## RuFe3Y2As2P2 in C2
LDA results
calculated VBM–CBM gap: 0.00 eV